{"compound": "Cd(NH2)I", "space_group": "Pmm2", "method": "r²SCAN+rVV10", "E_form [eV/atom]": -0.4}
{"compound": "CsCrIBr₂", "space_group": "No. 123", "method": "r²SCAN+U+rVV10", "E_form [eV/atom]": -1.3}
{"compound": "KCr₂F₆", "space_group": "No. 63", "method": "DFT-r2SCAN", "E_form [eV/atom]": -2.9}
{"compound": "Ag₃VTe₄", "space_group": "No. 215", "method": "DFT-r2SCAN", "E_form [eV/atom]": -0.2}
{"compound": "TlInCl₂", "space_group": "No. 225", "method": "r²SCAN+rVV10", "E_form [eV/atom]": -1.1}
{"compound": "Li₁₂O₅(O₂)", "space_group": "No. 47", "method": "DFT-r2SCAN", "E_form [eV/atom]": -1.8}
{"compound": "Cu₃VSe₄", "space_group": "No. 121", "method": "DFT-PBE", "E_form [eV/atom]": -0.3}
{"compound": "CrFeP", "space_group": "No. 62", "method": "DFT-r2SCAN", "E_form [eV/atom]": -0.5}
{"compound": "Tc₂NCl₅", "space_group": "No. 63", "method": "DFT-r2SCAN", "E_form [eV/atom]": -0.8}
{"compound": "KAg₂NbSe₄", "space_group": "No. 40", "method": "r²SCAN+rVV10", "E_form [eV/atom]": -0.7}
{"compound": "KSr₂Bi₆", "space_group": "No. 63", "method": "DFT-r2SCAN", "E_form [eV/atom]": -0.5}
{"compound": "Na₂AcCmPo₄", "space_group": "No. 166", "method": "DFT-r2SCAN", "E_form [eV/atom]": -1.3}
{"compound": "LiLuO₂", "space_group": "No. 62", "method": "DFT-r2SCAN", "E_form [eV/atom]": -3.2}
{"compound": "Ba₃Pt₅Ga₆", "space_group": "No. 189", "method": "DFT-r2SCAN", "E_form [eV/atom]": -0.7}
{"compound": "Na₂LiAlF₆", "space_group": "No. 225", "method": "DFT-PBE", "E_form [eV/atom]": -3.1}
{"compound": "NaLaTcH₇", "space_group": "No. 113", "method": "DFT-r2SCAN", "E_form [eV/atom]": -0.4}
{"compound": "LiBiBeO₃", "space_group": "No. 2", "method": "DFT-r2SCAN", "E_form [eV/atom]": -2.0}
{"compound": "Pd6PbTe2", "space_group": "I4mm", "method": "DFT-r2SCAN", "E_form [eV/atom]": -0.3}
{"compound": "inverse tetragonal Heusler Mn₂PtSn", "method": "DFT-r2SCAN", "E_form [eV/atom]": -0.3}
{"compound": "Mg₂AlF₇", "space_group": "No. 8", "method": "DFT-HSE06", "E_form [eV/atom]": -3.6}
{"compound": "KAg₂SbS₄", "space_group": "No. 121", "method": "DFT-r2SCAN", "E_form [eV/atom]": -0.5}
{"compound": "ordered Cs₀.₅K₀.₅Bi₂", "space_group": "No. 186", "method": "DFT-r2SCAN", "E_form [eV/atom]": -0.3}
{"compound": "GaAsH₂", "space_group": "No. 198", "method": "DFT-r2SCAN", "E_form [eV/atom]": -0.1}
{"compound": "BaHPO₄·H₂O", "space_group": "No. 1", "method": "r²SCAN+rVV10", "E_form [eV/atom]": -2.1}